First-principles data

| compound | symmetry | case | theory | remark | result |
|---|---|---|---|---|---|
| C | P63/mmc | graphitic structure, in tension along [10-10], other stresses relaxed | r2SCAN+rVV10 | not checked against measurements | engineering tensile strain at the peak stress 20 % |
| Si(100)-(2×1), with one H on each dimer atom | - | reaction Si-H* + Si2Cl6 → Si-Cl* + SiH(SiCl3)Cl2, 1.18 nm² cell, gas at 10 Pa | transition-state theory on rev-vdW-DF2//r2SCAN+rVV10 | this method missed its lab check on sticking probabilities | log10 of the net rate per site in s⁻¹, ignoring competing reactions (150 °C) -12.2; log10 of the net rate per site in s⁻¹, ignoring competing reactions (250 °C) -10.0; log10 of the net rate per site in s⁻¹, ignoring competing reactions (350 °C) -8.5; log10 of the net rate per site in s⁻¹, ignoring competing reactions (450 °C) -7.4 |
| step in which adsorbed HCOOH and adsorbed O react to give adsorbed HCOO and adsorbed OH on Mo(321) | - | - | harmonic transition-state theory on r2SCAN+rVV10//rev-vdW-DF2 | the same calculation in rev-vdW-DF2 missed its lab check on barriers | log10 of the forward rate constant in s⁻¹ (200 °C, per site at unit coverages) 10.7; log10 of the forward rate constant in s⁻¹ (300 °C, per site at unit coverages) 10.9; log10 of the forward rate constant in s⁻¹ (400 °C, per site at unit coverages) 11.1; log10 of the backward rate constant in s⁻¹ (300 °C, per site at unit coverages) 4.9 |
| InGaZnO4 quenched into the amorphous state at 3 K ps⁻¹ | - | Ga atom (neighbours O at 1.78, 1.80 and 1.81 Å; nearest metal Ga at 2.58 Å; 1.83 Å from the defect) at an O vacancy (charge +1; the missing O was bonded to 3 Ga; nearest metals Ga at 1.8 Å, Ga at 2.0 Å, Ga at 2.4 Å, Ga at 2.8 Å and Zn at 3.4 Å) | LAK on r2SCAN geometries | not checked against measurements; a learned potential made the glass; the isotropic part lacks core polarization; this form is never the stable one in HSE06 | isotropic ⁶⁹Ga hyperfine coupling 119 MHz; principal ⁶⁹Ga hyperfine value (smallest in size) 64.0 MHz; principal ⁶⁹Ga hyperfine value (middle in size) 74.0 MHz; principal ⁶⁹Ga hyperfine value (largest in size) 219 MHz |
| bare, unpassivated (110) RuAl | - | F atom (in C4F3; bonded to C; F-C 1.31 Å; one of 2 alike) of reacted hexafluorobutadiene (split into 3 × F (on Al and Ru) and C4F3 (on Al and Ru)), coverage 1.00 × 10¹⁴ cm⁻² | RPBE ΔSCF on r2SCAN+rVV10 geometries | not checked against measurements; other products may be lower | core-level F 1s binding-energy shift (relative to F bonded to C in gaseous C4F6, 1.31 Å from its heavy neighbour, after adding the adsorbate-free surface's work function) -2.55 eV |
| amorphous SiO2 with 4.1 F per nm² | - | surface Si atom (bonded to F and 2 O, and to C of the adsorbate; 1.5 Å below the adsorbate-free surface's top heavy atom) beside reacted AlMe3 (split into C2H6Al (on F and O) and CH3 (on Si)), coverage 0.69 per nm² | PBEsol ΔSCF on r2SCAN+rVV10 geometries | its lab check passed, but had no case like this; one small patch, and a learned potential made the glass; the surface is metastable, as it has a lower form; other products may be lower | core-level Si 2p3/2 binding energy (from the vacuum level of the adsorbate-free surface, calibrated to one measured line) 108.65 eV; core-level Si 2p3/2 binding-energy shift (relative to the substrate's own line) -0.60 eV |
| 4H-SiC | P63mc | complex of arsenic substituting for silicon and oxygen substituting for carbon, lowest-energy structure taken separately for each charge | HSE | the pair may not be bound; its two charges lie on unlike sites or axes; not checked against measurements | transition level above the valence band top at a hydrostatic volume change of -1.5% (+3/+2) 0.098 eV; transition level above the valence band top at a hydrostatic volume change of +1.5% (+3/+2) 0.035 eV; transition level above the valence band top at -2% biaxial strain in the (001) plane (+3/+2) 0.227 eV |
| the gas-phase ion-pair formation e⁻ + SeF6 → SeF5⁺ + F⁻ + e⁻ | - | - | ωB97M-V//ωB97X-D3(BJ) | not checked against measurements | thermochemical threshold energy at 0 K 11.12 eV |